First-principles data

crystal; symmetry; system; theory; remark; result; measured
LiRh5In6; Pmmn; (011) surface; r²SCAN+rVV10; -; surface energy σ 1.51 J m-2; -
KMg₂Al₂SbTe₄; C2; -; r²SCAN+rVV10; -; bulk modulus 31 GPa; -
Zr₂GaSi₃; Pmma; (013)-oriented surface; r2SCAN; -; work function φ 4.01 eV; -
Mn₁₁Fe₂Co₂₅; P1̄; -; r2SCAN; -; average volume per atom 11.7 Å³/atom; -
NaCuP₂O₆; C2/c; -; r2SCAN; -; net magnetic moment μ 0.00 μB/atom; -
Y₂Cr₂C₃; C2/m; -; r2SCAN; -; average volume per atom 13.8 Å³/atom; -
bismuth(III) oxide (Bi₂O₃); P1̄; treated as non-magnetic; r2SCAN; -; formation enthalpy -1.25 eV/atom; Bi2O3 (P21/c): formation enthalpy = -573.9 kJ/mol, or -1.19 eV/atom
Nb₂S; P4/nmm; -; r²SCAN+rVV10; -; formation enthalpy -0.79 eV/atom; -
Ca₃₃Mn₄GeO₃₈; R3; -; r²SCAN+U; -; bulk modulus 113 GPa; -
Ca3Pb3Bi6Te16; R-3m; (0001) surface; r2SCAN; -; work function φ 5.87 eV; -
Ni₇Ir₃; C2/m; -; r2SCAN; -; formation enthalpy 0.04 eV/atom; -
PrNiRhAs₂; P4/nmm; compare: mixture; RPBE; 4f moments left out; largest atomic magnetic moment calculated with the RPBE functional 0.00 μ_B; -
BaSrSiO₄; Pnma; (011)-oriented surface; r2SCAN; -; surface energy σ 0.93 J m-2; -
Nb₁₂BeAl₄SiC₆; P6̄; -; r2SCAN; -; "crystal density 6.47 g/cm3; formation energy with respect to competing phases 77 meV per atom; cohesive energy (E_coh) 6.62 eV/atom; density of states at the Fermi level 0.39 per eV per atom"; -
Rb₂AgVTe₄; Fddd; neutral silver vacancy; r²SCAN+rVV10; -; net moment change per monovacancy (ΔM_vac) 0.00 μ_B; -
tetragonal palladium(II) sulfide; -; (110)-oriented surface; r2SCAN; -; surface energy σ 0.99 J m-2; -
In₅RhTe₃O₁₈; C2; -; r²SCAN+rVV10; -; net magnetic moment μ 0.00 μB/atom; -
HfMo₈Al; C2/m; -; r2SCAN; -; average volume per atom 16.0 Å³/atom; -
AgCd2AlS4; I-42m; -; a fit to the RPA's screening (on r²SCAN's bands); -; screening wavenumber 1.25 Å⁻¹; -
Hf8O15F2; P-1; -; r2SCAN; -; net magnetic moment μ 0.00 μB/atom; -
GdBi₁₇Te₁₇Se₁₈S; P1; (121)-oriented surface; r²SCAN+rVV10; -; surface energy σ 0.33 J m-2; -
YAlBr₆; P1̄; -; r²SCAN+U, at the ground state's structure; -; estimated EC − E_5d(Ce³⁺) 0.71 eV; -
TlGd₄Al₃Ta₂O₁₆; Pc; -; r²SCAN+rVV10; the magnetic order is undecided; "largest atomic magnetic moment 6.86 μ_B; magnetisation μ0M 0.26 T; energy of the lowest non-ferromagnetic order relative to the ferromagnetic state -3 meV per magnetic atom"; -
Ta₄Ru₃Pd₂; I4/mmm; (001)-oriented surface; the study of adsorption in HSE06 (starting from r²SCAN's structures); -; "HSE06-calculated hydrogen adsorption energy ΔE_H -0.10 eV; HSE06 adsorption energy of CO -0.64 eV; HSE06-calculated ΔE_H* − ΔE_CO* 0.53 eV"; -
LiCuMgSe₂; P3m1; (112̄0)-oriented surface; r2SCAN; -; surface energy σ 0.54 J m-2; -
VSi₄C₅; I4̄; (211)-oriented surface; r2SCAN; -; surface energy σ 2.59 J m-2; -
LaBiSe; P4/nmm; (111)-oriented surface; r²SCAN+rVV10; -; E_vac − E_VBM 3.68 eV; -
CuMg₃₁Ti₇NbN₃₂; P1; -; r²SCANh; -; formation enthalpy -1.13 eV/atom; -
Sn₆Ge₁₆IrTaO₄₈; P1; -; r²SCANh; -; net magnetic moment μ 0.00 μB/atom; -
Li₃NiFeSc₃O₈; P2; neutral nickel vacancy; r²SCAN+U; -; net moment change per monovacancy (ΔM_vac) 4 μ_B; -
CoGe4As2; P-3m1; -; r2SCAN; -; "crystal density 5.42 g/cm3; cohesive energy (E_coh) 3.55 eV/atom; density of states at the Fermi level 0.324 per eV per atom"; -
Zn₁₉S₁₈; P3m1; -; HSE06; -; computed energy band gap 1.94 eV; -